Computed values

transition-state theory on PBEsol with r²SCAN+rVV10's prefactor predicts that isolated Cr(ads) at step B (triangular microfacet) of Cu(111) (remark: the same calculation in r2SCAN+rVV10 missed its lab check on barriers; the prefactor is assumed, and may be tenfold off) has a step-down rate per path via exchange with a step-edge atom at 25 °C of 2.1e+08 s⁻¹, a step-down rate per path via exchange with a step-edge atom at 100 °C of 1.2e+09 s⁻¹, a step-down rate per path via exchange with a step-edge atom at 250 °C of 9.6e+09 s⁻¹ and a step-down rate per path via exchange with a step-edge atom at 400 °C of 3e+10 s⁻¹.

r²SCAN+rVV10 predicts that the removal of one surface atom as Rh(g) on clean Rh(111) surface after uptake of 12.1 S atoms/nm² (0.75 nm² cell) (remark: not checked against measurements; a rebuilt layer, which a real surface needn't reach; an upper bound; r2SCAN+rVV10's magnetism here may be an artefact) has an E_rem, lowest value among the sites found, any ligands sourced from the surface of 6.34 eV.

hybrid DFT (HSE06) gives Sb migration by the interstitial mechanism in monoclinic ZrO2 in P21/c (path: the lowest for long-range travel within one plane, charge -1) (remark: not checked against measurements) a diffusion barrier of 1.77 eV.

ωB97M-V//ωB97X-D3(BJ) predicts that the gas-phase dissociation Sc(OH)(OiPr)2⁺ → Sc(OiPr)2 + OH⁺ (remark: not checked against measurements) has an E_diss at 0 K of 9.65 eV.

r²SCAN+rVV10 predicts that Zn-doped polar orthorhombic Hf0.5Zr0.5O2 (Pca2₁) with Zn on 3.12% of cation sites and charge-compensating vacancies on 1.56% of O sites (clamped to the polar phase's (111) plane at -2% biaxial strain, in its own lowest orientation, one quasi-random Zr16Hf15ZnO63 cell) has an effective coordination number (ECN) of Zn of 4.9, a mean bond distance of Zn to its bonded neighbours of 2.064 angstrom, an effective coordination number (ECN) of Hf of 6.7, a mean bond distance of Hf to its bonded neighbours of 2.114 angstrom, an effective coordination number (ECN) of Zr of 6.7 and a mean bond distance of Zr to its bonded neighbours of 2.131 angstrom.

r²SCAN+rVV10 predicts that SiMe3Cl adsorbed on GaN(0001), with three F for every four top Ga atoms (coverage 0.95 per nm², intact) (remark: the slab has an unscreened polarization field; at best metastable, as a reacted form is lower in r2SCAN+rVV10; a bond of the surface opens) has a closest bonding distance of adsorbate Cl to surface Ga of 2.35 angstrom, a closest bonding distance of adsorbate C to surface Ga of 2.32 angstrom, a largest Δr(Si–Cl) upon adsorption of 0.132 angstrom, a largest Δr(Si–C) upon adsorption of 0.030 angstrom and a largest Δr(C–H) upon adsorption of 0.014 angstrom.

DFT (r2SCAN) predicts that an O atom (bonded to 2 In and 2 Zn; 3.16 Å from the defect) at interstitial H (charge +1; as a hydroxyl; nearest metals Zn at 2.5 Å, In at 2.5 Å, In at 2.8 Å, In at 2.9 Å and Ga at 2.9 Å) in amorphous In-Ga-Zn-O (In:Ga:Zn = 3:1:2) (remark: not checked against measurements; a learned potential made the glass; without the cell's charged background, about 0.2 eV higher per unit of positive charge; with the core hole its sign may differ) has an initial-state O 1s core-level binding energy shift relative to the O average in the defect-free film of 0.13 eV and a change in the atom's initial-state O 1s binding energy on introducing the defect of -0.01 eV.

PBE0-D3(BJ) on r²SCAN+rVV10 geometries predicts that the reaction Si-O + CH3OH → Si-OCH3 + H-O of one molecule with one Si-O bond in P2O5-SiO2 glass with an atomic ratio Si:P of 8:1 (model composition Si32P4O74) (lowest found in a search over such bonds) (remark: barely checked against measurements; the glass is a bond-switching model; probably about 0.2 eV too low, to judge by coupled cluster on molecules) has a TS energy (relative to the isolated molecule and bare glass) of 0.35 eV.

LAK on r²SCAN geometries gives an O atom (neighbours Ga at 1.80 Å (which has 4 O), In at 2.15 Å (6 O), In at 2.22 Å (6 O); 2.6 Å from the defect) at an O vacancy (charge 0; the missing O was bonded to 1 In, 2 Ga and 1 Zn; nearest metals Ga at 1.8 Å, In at 1.8 Å, Zn at 2.5 Å, Ga at 2.5 Å and Ga at 3.5 Å) in amorphous In-Ga-Zn-O (In:Ga:Zn = 3:2:1) (remark: such values missed their lab check; a learned potential made the glass) a C_Q(¹⁷O) of 5.16 MHz and a η_Q of 0.87.

HSE06 + transition-state theory with a kT/h prefactor gives an O vacancy near the interface of orthorhombic Hf0.5Zr0.5O2(100) on amorphous Al2O3 (0.1 Å into the orthorhombic Hf0.5Zr0.5O2 from interface 2, total charge +1, reaction: H in the O vacancy → the vacancy + H on a nearby anion) (remark: one path at one site in one model; the reactants have a lower arrangement; not checked against measurements) a log₁₀ of the forward reaction rate (s⁻¹) including zero-point energy at 125 °C of -25.2 and a log₁₀ of the forward reaction rate (s⁻¹) including zero-point energy at 400 °C of -9.4.

RPBE//rev-vdW-DF2 predicts that surface reaction SiH3CH3* → CH3* + SiH3* over Si-terminated C54-phase TiSi2(111) pre-covered by 5.9 I atoms per square nanometre (1.36 nm² cell) (remark: not checked against measurements; the surface itself rearranges; the layer has a lower arrangement that the search missed) has a reaction energy for separately adsorbed reactants and products of 0.74 eV.

hybrid DFT (HSE06) predicts that the F_O–Sr_Hf complex in ordered Hf0.5Zr0.5O2 in Pc (polar orthorhombic phase, Hf and Zr in alternate (001) planes, charge 0, spin 1/2, on the O site with 2 Hf and 1 Zr at a mean 2.11 Å, about C1 symmetry, nucleus: O with 2 Hf at 2.12 to 2.19 Å, 1 O at 2.26 Å and 1 Zr at 2.26 Å, with the most spin) (remark: this charge is never the stable one; the defect's images may have set the spin's place) has a ¹⁷O A-tensor eigenvalue of smallest magnitude of 21.1 MHz, a principal component of A(¹⁷O) with the second-largest magnitude of 22.5 MHz, a largest-magnitude principal value of the ¹⁷O hyperfine tensor of -224 MHz and a core contribution to the ¹⁷O Fermi contact term of 70.5 MHz.